First-principles data

Within r²SCAN, Sr2MgGa2As4 (space group C2/m) is found to have a minimum Ga–As interatomic distance of 2.39 Å, a minimum Mg–As interatomic distance of 2.77 Å and a minimum Sr–As interatomic distance of 3.23 Å.
ZnAu3Ba2 (space group Fmmm) was studied in r²SCAN, where its orbital-resolved DOS at EF for Ba 5d (eV⁻¹ per Ba atom) equals 0.97, its orbital-resolved DOS at EF for Au 5d (eV⁻¹ per Au atom) equals 0.054 and its orbital-resolved DOS at EF for Zn 3d (eV⁻¹ per Zn atom) equals 0.005.
Cs2TeS2 (space group Cmc21) was studied in r2SCAN+rVV10, where its energy offset between the first and second valence bands equals 0.15 eV.
In2Sr2Ba (space group P4/mbm) was studied in r²SCAN, where its colour parameter L* equals 84, its a* (CIELAB colour) equals -2, its b* equals 13 and its CIELAB chroma C* equals 13.
AgMg (space group Pnma) was studied in r²SCAN, where its mean Bader effective charge QB of Mg equals 1.51 e and its mean Bader effective charge QB of Ag equals -1.51 e.
Bi2AgBa (space group P4/nmm) was studied in r2SCAN+rVV10, where its density ρ equals 8.60 g cm⁻³.
DyAgSn (space group P63mc) was studied in r²SCAN, where its 5p orbital population per Sn atom (occupied states) equals 3.3 and its occupied Sn 5p band center relative to the Fermi level equals -2.64 eV.
Li3CoB2O6 (space group P-1) was studied in r2SCAN+U, where its electric field gradient Vzz at Co equals 15.2 ×10²¹ V/m², its Co quadrupolar asymmetry parameter ηQ equals 0.35, its magnitude of CQ(Co) equals 155 MHz and its highest nuclear quadrupole resonance frequency of cobalt equals 32.8 MHz.
Within r²SCAN, ZrTi2B6 (space group P6/mmm) is found to have a colour parameter L* of 79, an a* (CIELAB colour) of 0.00, a b* of 5 and a CIELAB chroma C* of 5.
Cd2FeP2O8 (space group P-1) was studied in r2SCAN+U, where its mean Bader effective charge QB of Cd equals 1.43 e, its mean Bader effective charge QB of Fe equals 1.50 e, its mean Bader effective charge QB of P equals 3.87 e and its mean Bader effective charge QB of O equals -1.51 e.
Co2Sb3Te (space group Pm) was studied in r²SCAN, where its minimum Co–Sb interatomic distance equals 2.52 Å and its minimum Co–Te interatomic distance equals 2.52 Å.
UAgLi2Se4 (space group P2/m) was studied in r²SCAN, where its theoretical E_gap with SO coupling equals 0.00 eV.
Within r2SCAN shifted to the HSE06 gap+SOC, UK2O2Se2 (space group C2/m) is found to have a theoretical absorption onset energy minus bandgap of 0.08 eV, a photon energy hν at the 10 per micron onset of direct absorption of 2.31 eV, a direct absorption coefficient at 589 nm of 3.0 per μm and an ideal solar cell efficiency η (thickness L = 0.5 μm, direct absorption) of 20.9 %.
Measurements on Y2Ti2O7 (Fd-3m) find a formation enthalpy of -3.65 eV/atom (298 K). Within r²SCAN, yttrium dititanate (space group P21) is found to have an E_form of -3.7 eV per atom.
Within r2SCAN+U+rVV10, VFr2Br6 (space group I4/mmm) is found to have a V magnetic moment of 1.09 μB.
Within HSE06, Ni2InGeO6 (space group P1) is found to have a theoretical Eg of 2.1 eV.